DFT results

According to r²SCAN, LaMgZn2Al in I-4m2 has an Al 3p orbital occupancy per atom of 3.1 and a centroid of the occupied Al 3p PDOS (E_F = 0) of -2.17 eV.
At the r²SCAN level, Mg2Ag4In in #1 shows an Ag 4d orbital occupancy per atom of 9.9, a centroid of the occupied Ag 4d PDOS (E_F = 0) of -5.10 eV, an In 5s orbital occupancy per atom of 1.5, a centroid of the occupied In 5s PDOS (E_F = 0) of -5.90 eV, an In 5p orbital occupancy per atom of 3.1 and a centroid of the occupied In 5p PDOS (E_F = 0) of -2.84 eV.
At the r²SCAN level, Cs2CaPd3F12 in #166 shows a Cs 5p orbital occupancy per atom of 6.0, a centroid of the occupied Cs 5p PDOS (E_F = 0) of -7.45 eV, a Pd 4d orbital occupancy per atom of 8.0, a centroid of the occupied Pd 4d PDOS (E_F = 0) of -3.09 eV, a F 2p orbital occupancy per atom of 5.6 and a centroid of the occupied F 2p PDOS (E_F = 0) of -4.49 eV.
At the r²SCAN level, SrRuSbO6 in P312 shows a Ru 4d orbital occupancy per atom of 5.5, an occupied Ru 4d band center relative to the valence band maximum of -3.92 eV, a Sb 5s orbital occupancy per atom of 0.7, an occupied Sb 5s band center relative to the valence band maximum of -7.88 eV, a Sb 5p orbital occupancy per atom of 1.0 and an occupied Sb 5p band center relative to the valence band maximum of -4.84 eV.
According to r²SCAN, La3Rh2Cu2Ge2Si2 in #71 has a Si 3p orbital occupancy per atom of 2.8 and a centroid of the occupied Si 3p PDOS (E_F = 0) of -3.54 eV.
At the r2SCAN+rVV10 level, C36H36Fe2O2S2Sn in P1 shows a H 1s orbital occupancy per atom of 0.6, an occupied H 1s band center relative to the valence band maximum of -6.29 eV, a C 2p orbital occupancy per atom of 2.9, an occupied C 2p band center relative to the valence band maximum of -5.12 eV, an O 2p orbital occupancy per atom of 4.8 and an occupied O 2p band center relative to the valence band maximum of -3.51 eV.
At the r2SCAN+rVV10 level, Tl2Ac2NpS6 in #12 shows a Tl 6s orbital occupancy per atom of 1.9, an occupied Tl 6s band center relative to the valence band maximum of -3.97 eV, a Tl 6p orbital occupancy per atom of 0.9, an Ac 6d orbital occupancy per atom of 1.7, an Ac 5f orbital occupancy per atom of 0.5 and an occupied Ac 5f band center relative to the valence band maximum of -2.88 eV.
According to r2SCAN+U+rVV10, KMnInBr4 in P21/m has a K 3p orbital occupancy per atom of 6.0, an occupied K 3p band center relative to the valence band maximum of -12.75 eV, a Mn 3d orbital occupancy per atom of 5.2, an occupied Mn 3d band center relative to the valence band maximum of -3.31 eV, an In 5s orbital occupancy per atom of 2.0 and an occupied In 5s band center relative to the valence band maximum of -2.10 eV.